DFT results

1. 4H-SiC (P63mc), Si on C's site next to Ti on Si's site, 4H polytype, charge +1, spin 1/2, on the quasi-cubic site of C and the quasi-cubic site of Si, about C3v symmetry, nucleus: Si with 4 C at 1.88 to 2.00 Å, 6.66 Å from the atom with the most spin: PBEsol on HSE06 geometries local spin population from Voronoi analysis 0.013 electrons
2. monoclinic HfO2, missing oxygen atom paired with niobium on the hafnium site, charge 0, spin 1/2, on the O site with 4 Hf at a mean 2.20 Å, about C1 symmetry, nucleus: Hf with 7 O at 2.04 to 2.24 Å, 3.4 Å from the atom with the most spin: r²SCAN on HSE06 geometries local spin population from Voronoi analysis 0.006 electrons
3. w-AlN, yttrium on the aluminum site paired with hafnium on the aluminum site, charge 0, spin 1/2, about C1 symmetry, nucleus: Y with 5 N at 2.16 to 2.99 Å, part of the defect, 3.1 Å from the atom with the most spin: DD-PBE0 on HSE06 geometries local spin population from Voronoi analysis 0.216 electrons
4. rutile SnO2 (P42/mnm), molybdenum on the tin site, charge +1, spin 1/2, about D2h symmetry, nucleus: Mo with 6 O at 1.94 to 1.99 Å, part of the defect and with the most spin: DD-PBE0 on HSE06 geometries local spin population from Voronoi analysis 0.829 electrons